According to PBEsol, Mg2RhAu (P4/mmm) (remark: doubtful: the cell and its end members may not have kept one structure) has a mixing energy relative to MgRh and MgAu in the Pm3̄m structure of -47.08 meV per atom.